Computed values

r²SCAN predicts that SmNi2Si2 (I4/mmm) has an avg. Bader vol. (Sm) of 17.0 Å^3, an avg. Bader vol. (Ni) of 13.9 Å^3 and an avg. Bader vol. (Si) of 15.7 Å^3.

r²SCAN+U predicts that brownmillerite Sr2Co2O5 (Ima2) has an avg. Bader vol. (Sr) of 15.7 Å^3, an avg. Bader vol. (Co) of 9.4 Å^3 and an avg. Bader vol. (O) of 13.6 Å^3.

r²SCAN+rVV10 gives Cs2MnVSe4 (Fddd) an avg. Bader vol. (Cs) of 38.9 Å^3, an avg. Bader vol. (Mn) of 14.7 Å^3, an avg. Bader vol. (V) of 11.1 Å^3 and an avg. Bader vol. (Se) of 40.2 Å^3.

r²SCAN+rVV10 predicts that BaCuBiSb (P4/nmm) has an avg. Bader vol. (Ba) of 28.1 Å^3, an avg. Bader vol. (Cu) of 15.9 Å^3, an avg. Bader vol. (Bi) of 40.0 Å^3 and an avg. Bader vol. (Sb) of 34.2 Å^3.

r²SCAN+U predicts that Sr2Cr2F10·H2O (Cmce) has an avg. Bader vol. (Sr) of 16.2 Å^3, an avg. Bader vol. (Cr) of 7.6 Å^3, an avg. Bader vol. (O) of 15.6 Å^3, an avg. Bader vol. (H) of 1.4 Å^3 and an avg. Bader vol. (F) of 14.0 Å^3.

r²SCAN gives Sc4AuC2P (P-6m2) an avg. Bader vol. (Sc) of 10.2 Å^3, an avg. Bader vol. (Au) of 28.2 Å^3, an avg. Bader vol. (C) of 18.4 Å^3 and an avg. Bader vol. (P) of 24.9 Å^3.

r²SCAN gives TiNb2Mo (P4/mmm) an avg. Bader vol. (Ti) of 12.7 Å^3, an avg. Bader vol. (Nb) of 18.6 Å^3 and an avg. Bader vol. (Mo) of 18.6 Å^3.

r²SCAN gives La2YAl (P4mm) an avg. Bader vol. (La) of 34.1 Å^3, an avg. Bader vol. (Y) of 23.4 Å^3 and an avg. Bader vol. (Al) of 33.6 Å^3.

r²SCAN predicts that TbZnSn (P63/mmc) has an avg. Bader vol. (Tb) of 18.8 Å^3, an avg. Bader vol. (Zn) of 18.5 Å^3 and an avg. Bader vol. (Sn) of 32.0 Å^3.

r²SCAN gives Ni2Al5 (P63/mmc) an avg. Bader vol. (Ni) of 26.9 Å^3 and an avg. Bader vol. (Al) of 8.7 Å^3.

r²SCAN predicts that Y4GaPS2 (P2/m) has an avg. Bader vol. (Y) of 15.7 Å^3, an avg. Bader vol. (Ga) of 32.2 Å^3, an avg. Bader vol. (P) of 30.7 Å^3 and an avg. Bader vol. (S) of 28.5 Å^3.

r²SCAN+rVV10 predicts that Na2PuTe3 (C2/m) has an avg. Bader vol. (Na) of 10.2 Å^3, an avg. Bader vol. (Pu) of 22.0 Å^3 and an avg. Bader vol. (Te) of 49.3 Å^3.

r²SCAN predicts that Ba3Sc2UO9 (P-3m1) has an avg. Bader vol. (Ba) of 22.8 Å^3, an avg. Bader vol. (Sc) of 8.3 Å^3, an avg. Bader vol. (U) of 13.6 Å^3 and an avg. Bader vol. (O) of 14.0 Å^3.

r²SCAN gives K2LiIF6 (P-1) an avg. Bader vol. (K) of 19.4 Å^3, an avg. Bader vol. (Li) of 3.6 Å^3, an avg. Bader vol. (I) of 25.9 Å^3 and an avg. Bader vol. (F) of 17.2 Å^3.

r²SCAN gives HfRuIr6 (P4/mmm) an avg. Bader vol. (Hf) of 10.8 Å^3, an avg. Bader vol. (Ru) of 12.6 Å^3 and an avg. Bader vol. (Ir) of 15.7 Å^3.

r²SCAN+rVV10 predicts that Sr3Ni2Cu2Sb4 (P-3m1) has an avg. Bader vol. (Sr) of 19.7 Å^3, an avg. Bader vol. (Ni) of 18.2 Å^3, an avg. Bader vol. (Cu) of 19.8 Å^3 and an avg. Bader vol. (Sb) of 33.8 Å^3.

r²SCAN predicts that La8CoRuIr2 (P2/m) has an avg. Bader vol. (La) of 30.7 Å^3, an avg. Bader vol. (Co) of 30.1 Å^3, an avg. Bader vol. (Ru) of 36.7 Å^3 and an avg. Bader vol. (Ir) of 38.1 Å^3.

r²SCAN gives HfTi2 (P-62m) an avg. Bader vol. (Hf) of 24.2 Å^3 and an avg. Bader vol. (Ti) of 16.2 Å^3.

r²SCAN+rVV10 gives ReH7C2O5 (P-1) an avg. Bader vol. (Re) of 9.5 Å^3, an avg. Bader vol. (H) of 5.1 Å^3, an avg. Bader vol. (C) of 8.9 Å^3 and an avg. Bader vol. (O) of 14.0 Å^3.

r²SCAN+rVV10 gives Fr2BiInI6 (Fm-3m) an avg. Bader vol. (Fr) of 51.0 Å^3, an avg. Bader vol. (Bi) of 24.8 Å^3, an avg. Bader vol. (In) of 24.8 Å^3 and an avg. Bader vol. (I) of 53.9 Å^3.

r²SCAN+rVV10 gives C22H30CuN4O14S2 (P-1) an avg. Bader vol. (N) of 11.9 Å^3, an avg. Bader vol. (H) of 3.9 Å^3, an avg. Bader vol. (Cu) of 9.3 Å^3, an avg. Bader vol. (C) of 9.9 Å^3, an avg. Bader vol. (O) of 17.6 Å^3 and an avg. Bader vol. (S) of 5.0 Å^3.

r²SCAN gives Rb2K4Zn2O5 (C2/m) an avg. Bader vol. (Rb) of 27.9 Å^3, an avg. Bader vol. (K) of 20.3 Å^3, an avg. Bader vol. (Zn) of 15.5 Å^3 and an avg. Bader vol. (O) of 19.2 Å^3.

r²SCAN predicts that Sr2Mg3Au6 (R-3c) has an avg. Bader vol. (Sr) of 19.2 Å^3, an avg. Bader vol. (Mg) of 6.8 Å^3 and an avg. Bader vol. (Au) of 30.8 Å^3.

r²SCAN gives Yb2MgRuO6 (R-3) an avg. Bader vol. (Yb) of 13.0 Å^3, an avg. Bader vol. (Mg) of 4.5 Å^3, an avg. Bader vol. (Ru) of 9.8 Å^3 and an avg. Bader vol. (O) of 12.5 Å^3.

r²SCAN gives FeInUS3 (Cmcm) an avg. Bader vol. (Fe) of 12.4 Å^3, an avg. Bader vol. (In) of 29.2 Å^3, an avg. Bader vol. (U) of 19.5 Å^3 and an avg. Bader vol. (S) of 27.6 Å^3.

r²SCAN predicts that Mg4NiPd (P4/mmm) has an avg. Bader vol. (Mg) of 7.5 Å^3, an avg. Bader vol. (Ni) of 36.0 Å^3 and an avg. Bader vol. (Pd) of 36.6 Å^3.

r²SCAN gives MgZnSn (P63mc) an avg. Bader vol. (Mg) of 7.4 Å^3, an avg. Bader vol. (Zn) of 21.4 Å^3 and an avg. Bader vol. (Sn) of 34.6 Å^3.

r²SCAN predicts that Mg9Sn5 (R-3) has an avg. Bader vol. (Mg) of 8.2 Å^3 and an avg. Bader vol. (Sn) of 52.5 Å^3.

r²SCAN gives YNb2Ir2 (I4/mmm) an avg. Bader vol. (Y) of 16.4 Å^3, an avg. Bader vol. (Nb) of 15.3 Å^3 and an avg. Bader vol. (Ir) of 27.7 Å^3.

r²SCAN gives Ti3Cu (P4/mmm) an avg. Bader vol. (Ti) of 14.9 Å^3 and an avg. Bader vol. (Cu) of 18.0 Å^3.

r²SCAN+rVV10 gives K3AgPu2S6 (C2/m) an avg. Bader vol. (K) of 20.6 Å^3, an avg. Bader vol. (Ag) of 20.5 Å^3, an avg. Bader vol. (Pu) of 18.8 Å^3 and an avg. Bader vol. (S) of 30.6 Å^3.

r²SCAN+rVV10 gives KNa5Te3 (Cmcm) an avg. Bader vol. (K) of 24.7 Å^3, an avg. Bader vol. (Na) of 10.9 Å^3 and an avg. Bader vol. (Te) of 68.2 Å^3.